Calculated properties

According to r²SCAN on r²SCAN+rVV10 geometries, a surface Ru atom (bonded to 6 Al and 4 Ru, and to O of the adsorbate; 0.1 Å above the adsorbate-free surface's top heavy atom) beside intact adsorbed SiMe3(OMe) on bare, unpassivated (110) RuAl (θ = 1.00 nm⁻²) (remark: at best metastable, as a reacted form is lower) has a Bader effective charge of ruthenium in the ground state of -1.51 e and a Bader atomic charge q(Ru) in the core-hole final state, hole charge counted of -1.37 e.
According to one-shot HSE06 on r²SCAN+rVV10 orbitals and geometries, a free-standing (100) film of 8 cation layers cut from rock salt (Fm-3m) ZnO (bare) (remark: not checked against measurements; the k-mesh can miss a band edge) has an electron affinity from the bulk CBM, averaged over both surfaces of 3.54 eV.
At the rev-vdW-DF2//r²SCAN+rVV10 level, bis(cyclopentadienyl)ruthenium adsorbed on a full inhibitor layer of acetylacetone (enol) (bound by Hacac → C5H7O2* + ½ H2; 3.4 per nm²), less one molecule per cell, on pristine (100) surface of TiN (A = 1.78 nm² per cell) (remark: not checked against measurements) shows an adsorption energy for molecular (undissociated) adsorption, negative if favorable of -0.48 eV.
At the r²SCAN+rVV10//rev-vdW-DF2 level, an adlayer of atomic N on N-terminated ε-TaN(10-11) (in-plane cell area 1.12 nm²) (remark: not checked against measurements; lies above a mixture of thinner and denser layers in rev-vdW-DF2) shows an average formation energy per adsorbate at a coverage of 5.4 nm⁻², relative to gas-phase N2 of -0.92 eV.
At the transition-state theory on r²SCAN+rVV10 level, the reaction [C5H9O2]* + HfCp(NMe2)3 → NMe2* + [C5H9O2]Hf(C5H5)(NMe2)2 (HfCp(NMe2)3 = (cyclopentadienyl)tris(dimethylamido)hafnium) at a full inhibitor layer of pivalic acid (bound by tBuCOOH + OH* → C5H9O2* + H2O; 2.8 per nm²) on amorphous SiO2 with 4.1 OH per nm² (1.45 nm² cell, gas at 10 Pa) (remark: not checked against measurements; a spectator ligand has slipped on or left its metal; one patch of a glass that a learned potential made; the slab has a lower form; with estimated vibrations) shows a log10 of net reaction events per site per second at 150 °C, disregarding competing reactions of -25.7, a log10 of net reaction events per site per second at 250 °C, disregarding competing reactions of -22.0 and a log10 of net reaction events per site per second at 350 °C, disregarding competing reactions of -19.4.
According to HSE06 on r²SCAN geometries, an O atom (bonded to 2 Ga and 1 Zn; 2.76 Å from the defect) at an O vacancy holding one H (charge +1; as H on metal; the missing O was bonded to 2 In and 1 Ga; nearest metals Ga at 1.8 Å, In at 2.0 Å, In at 2.4 Å, Zn at 3.2 Å and Zn at 3.3 Å) in amorphous InGaZnO4 cooled from the melt at 3 K/ps (remark: such values missed their lab check; a learned potential made the glass) has a ¹⁷O NMR quadrupolar coupling parameter C_Q of 5.33 MHz.
According to r²SCAN ΔSCF, the amorphous phase of In-Ga-Zn-O with 3:1:2 cation stoichiometry (quenched structure 2, no defects) (remark: such values missed their lab check; a learned potential made the glass) has a change in the average core-level separation E_b(O 1s) − E_b(In 3d) compared with the In2O3 crystal of 0.00 eV, a change in the site-averaged binding-energy spacing ΔE_B(O 1s − Ga 2p) on going from crystalline β-Ga2O3 to the sample of -0.47 eV and a change in the average core-level separation E_b(O 1s) − E_b(Zn 2p) compared with the ZnO crystal of -0.35 eV.
According to DFT-LDA, a TiO2/HfO2 superlattice (rutile phase, (100) stacking) (space group P2, 3 then 1 cation planes repeated, stress-free, crystal axes of the rutile prototype) (remark: not checked against measurements) has a lattice parameter along the a axis of 4.611 Å, a b-axis length of 4.604 Å, a cell parameter along the c axis of 3.005 Å, a V_f.u. of 31.90 Å3 and a maximum deviation of the cell angles from 90° of 0.2 °.
At the optB88-vdW//rev-vdW-DF2 level, MoCl3 adsorbed on Si-terminated hexagonal MoSi2(10-11) (remark: the same calculation in rev-vdW-DF2 missed its lab check; the surface itself rearranges; some starts fell apart, so it may be short-lived) shows an adsorption energy E_ads (negative = bound) of -3.75 eV and an E_f [reference phases: Mo(s), HCl(g), H2(g)] of -2.96 eV.
At the HSE06 on r²SCAN geometries level, a Ga atom (bonded to 5 O; 3.83 Å from the defect) at interstitial H (charge +1; as a hydroxyl; nearest metals Ga at 2.3 Å, Ga at 2.4 Å, Ga at 2.6 Å, Zn at 2.7 Å and In at 2.7 Å) in amorphous phase of In-Ga-Zn-O with 2:2:1 cation stoichiometry (remark: such values missed their lab check; a learned potential made the glass) shows a C_Q (e²qQ/h) of ⁷¹Ga of -9.3 MHz.
According to r²SCAN+rVV10, (Ca, Hf)-codoped w-GaN with Ca on 8.33% and Hf on 8.33% of cation sites ((0001) film, in-plane biaxial strain +2%, a single quasi-random Ga40Ca4Hf4N48 configuration) has a V per cation of 24.68 Å3, a unit-cell c/a ratio of 1.547, a mean dimensionless internal parameter, u of 0.3884 and an in-plane film stress, averaged over the two in-plane directions (tensile > 0) of 6.6 GPa.
At the r²SCAN+rVV10 level, a 4-atom Co cluster on bare monoclinic HfO2(-111) (lowest heaped or upright form) shows a minimum intra-cluster Co-Co bond length of 2.23 Å, a nearest-neighbor distance to a surface O atom of 1.92 Å, a total Bader charge of the cluster of 0.43 e, a Σm_Hirshfeld over the cluster atoms (spin only) of 6.4 μB and an adhesion energy from a single-point free-cluster reference at the supported geometry (positive if bound) of 5.26 eV.
According to LC-ωPBE-D3(BJ)/SMD//B3LYP-D4, the Si–N bond-breaking reaction between OH⁻ and a cluster mimicking silicon nitride (Si(NH2)3-NHSi(OH)3) under aqueous conditions (plus 3 explicit H2O, etchant conc. 1 M, proceeding associatively) (remark: this method missed its lab check; the change with temperature is unreliable; ωB97M-V's Si-N barriers are far below those from measured etch rates) has a log₁₀(k_TST/s⁻¹) per bond (80 °C, [etchant] = 1 M) of 3.4.
At the rev-vdW-DF2//PBE0-D3(BJ) level, the gas-phase reaction SiH3N(CH3)2 → SiHN(CH3)2 + H2 (remark: not checked against measurements) shows a reaction enthalpy at 298 K of 130.6 kJ mol⁻¹.
According to r²SCAN+rVV10, Hf(OMe)4 adsorbed on bare Co(0001) (molecular adsorption, coverage 0.68 nm⁻²) has a shortest bond from adsorbate Hf to surface Co of 2.56 Å, a shortest bond from adsorbate O to surface Co of 2.10 Å, a largest adsorption-induced change in Hf-O bond length of 0.237 Å and a largest adsorption-induced change in C-O bond length of 0.046 Å.
According to RPBE//rev-vdW-DF2, COH* → CO* + H* on Ir(211) has a transition-state energy relative to the adsorbed reactant of 0.61 eV.
At the ωB97M-V/SMD//B3LYP-D4 level, H3O⁺-promoted Si–N hydrolysis of the hydrogen-rich nitride or polysilazane cluster model SiH(NH2)2-NHSiH3 in water (plus 3 explicit H2O, etchant conc. 1 M, proceeding associatively) (remark: this method missed its lab check) shows a Gibbs free energy of the reactant complex relative to the separated reactants at 25 °C of -12.5 kJ mol⁻¹, a Gibbs free energy of the first transition state (Si-O bond formation) relative to the separated reactants at 25 °C of -1.7 kJ mol⁻¹, a relative Gibbs energy of intermediate 1 (adduct, 25 °C, separated reactants = 0) of -24.0 kJ mol⁻¹, a Gibbs free energy change from the separated reactants to the second intermediate, an adduct, at 25 °C of 4.7 kJ mol⁻¹, a free energy of adduct intermediate IM3 with respect to the isolated reactants at 25 °C of -69.8 kJ mol⁻¹ and a TS4 Gibbs free energy w.r.t. reactants at infinite separation (Si–O bond making, 25 °C) of -31.1 kJ mol⁻¹.
At the ωB97M-V/SMD//B3LYP-D4 level, the third transition state in the aqueous cleavage of the Si-O bond of Si(OSiH3)(OH)2-OSiH3 (a cluster model of SiO2) by H2O2 (keeping its O-O bond) (3 further explicit waters, etchant at 1 mol/L, associative path; at this point: Si-O breaks) shows a Wiberg bond index of the Si–O bond to the leaving group of 0.23, an IAO net charge q(Si) of the central atom of 1.89 e and an IAO partial charge of the leaving oxygen atom of -0.86 e.
According to optB88-vdW//rev-vdW-DF2, SiCl3I_ad → SiCl2I_ad + Cl_ad on RhSi(011) (MnP-type, Si-terminated, axes b < a < c) (remark: the same calculation in rev-vdW-DF2 missed its lab check; further bonds break past the saddle) has a transition-state energy relative to the adsorbed reactant of 0.29 eV and a transition-state energy referenced to the vapour-phase reactant of -0.47 eV.
At the r²SCAN level, an Al atom (bonded to 6 O at 1.82 to 2.19 Å; 3.3 Å into the amorphous Al2O3 from the electrode's outer plane) in a stack of amorphous Al2O3 film between (110)-oriented tungsten electrodes (remark: one small model of the interface; the stack has a lower, rebuilt form) shows a Bader atomic charge Q_B(Al) in the electronic ground state of 2.59 e and a number of extra electrons on the core-ionised atom in bands within approximately 1 eV of the Fermi level of 0.01.
At the ωB97M-V//ωB97X-D3(BJ) level, the product complex of the gas-phase silylation Rh(CH2CHCHCH2)Cp + SiH4 → Rh(CH2CHCHCH2)(SiH3) + CpH (spin singlet) (remark: not checked against measurements) shows a H − H(separated reactants) at 298 K of 4.1 kJ mol⁻¹.
According to r²SCAN+rVV10, the etch step Br2(g) → Br (near the surface, with no covalent bond to it) + Br (on its neighbour Si), with none of the surface's bonds parted, where Br isn't free, but shares its unpaired electron with Br, 2.9 Å away (the first reaction of Br2 near the Si-Si back bond of (*Si)2(*SiBr)SiBr) on Si(100)-(2×1), with one Br on each dimer atom (1.18 nm² cell) (remark: not checked against measurements; a structure isn't fully relaxed) has an energy of reaction, separated reactants to product of 1.21 eV.
According to scalar-relativistic r²SCAN, a single gas-phase pair of neutral Mo and Au atoms (lowest state found, impact parameter b = 0, vs. E_cm) (remark: not checked against measurements) has a minimum internuclear distance at a collision energy of 1 eV of 1.974 Å, a minimum internuclear distance at a collision energy of 3 eV of 1.881 Å, a minimum internuclear distance at a collision energy of 10 eV of 1.700 Å, a minimum internuclear distance at a collision energy of 30 eV of 1.477 Å, a minimum internuclear distance at a collision energy of 100 eV of 1.205 Å and a minimum internuclear distance at a collision energy of 300 eV of 0.969 Å.
According to RPBE on r²SCAN+rVV10 geometries, isolated Sn atom on defective free-standing ML GaS (one V_S, upper face) (remark: the same calculation in r2SCAN+rVV10 missed its lab check) has a −ΔE_ads at the most stable site, relative to the free atom of 1.62 eV, a saddle-point energy for passing through, measured from the free-atom limit of 0.90 eV, an energy at the most stable site relative to an adatom on the pristine sheet of -1.25 eV and an energy relative to an adatom on the pristine sheet at the transition state for passing through of 1.26 eV.
At the r²SCAN+rVV10 level, polar orthorhombic (Pca21) HfO2 with Ca on 3.12% of the cation sites and compensating vacancies on 1.56% of the O sites ((111) film at -1% biaxial strain, one quasi-random Hf31CaO63 cell, uniform polarization reversal with oxygen crossing the cation planes, through Pbcm) shows an average anion displacement during polarization switching, measured against the cations of 0.675 Å and an average effective charge carried by an anion during switching of -2.02 e.
At the r²SCAN+rVV10 level, the removal of one surface atom as Ru(g) on initially bare Ru(0001), after adsorbing 11.9 S per nm² (0.76 nm² cell) (remark: not checked against measurements; a rebuilt layer, which a real surface needn't reach; an upper bound) shows a ΔE_removal at the most favorable site found, with any ligands drawn from the surface of 7.22 eV.
At the scalar-relativistic LDA level, a single gas-phase pair of neutral Na and P atoms (lowest state found, impact parameter b = 0, vs. E_cm) (remark: not checked against measurements) shows a minimum internuclear distance at a collision energy of 1 eV of 1.865 Å, a minimum internuclear distance at a collision energy of 3 eV of 1.702 Å, a minimum internuclear distance at a collision energy of 10 eV of 1.373 Å, a minimum internuclear distance at a collision energy of 30 eV of 1.063 Å, a minimum internuclear distance at a collision energy of 100 eV of 0.789 Å and a minimum internuclear distance at a collision energy of 300 eV of 0.584 Å.
According to a collision-limit estimate on ωB97M-V//PBE0-D3(BJ), the gas-phase reaction Zr(NMe2)4 → Zr(NMe2)3 + NMe2 (remark: not checked against measurements) has an upper-limit estimate of log10(k_∞ / s⁻¹) at T = 200 °C of -21.2, an upper-limit estimate of log10(k_∞ / s⁻¹) at T = 300 °C of -14.1 and an upper-limit estimate of log10(k_∞ / s⁻¹) at T = 400 °C of -9.1.
At the r²SCAN+rVV10 level, wurtzite ZnO with Ca on 33.3% of the cation sites (stress-free, one quasi-random Zn32Ca16O48 cell, single domain) (remark: not checked against measurements) shows an elastic constant C11 of 162 GPa, an elastic constant C12 of 114 GPa, an elastic constant C13 of 101 GPa, an elastic constant C33 of 121 GPa and an elastic constant C44 of 34 GPa.
According to r²SCAN, interstitial Ru in amorphous LaAlO3 (q = 0 e, averaged over the simulation cells) (remark: not checked against measurements; a learned potential made the glass) has an energy barrier to migrate 10 Å from the most stable site of 2.40 eV.
According to RPBE-D3//r²SCAN+rVV10, NO/OH:4H-SiC(0001), with each top-layer Si bonded to a single OH (molecular adsorption, coverage 1.02 nm⁻²) (remark: not checked against measurements; an idealized termination) has an adsorption energy (negative if bound) of -0.13 eV.
According to r²SCAN+rVV10//rev-vdW-DF2, breakdown of CF3C(O)2CHC(O)CF(O)O already adsorbed on copper (111) into CF3C(O)2CHCO* and OCFO* (remark: not checked against measurements) has a Δ_rE for separately adsorbed species of -0.74 eV.